crystal  space group  case  theory  remark  surface energy [J/m2]
RbKPtTe2  No. 44  (100) facet, 4.0 Å thick film  TM  doubtful: it includes the strain energy of another functional's geometry  0.59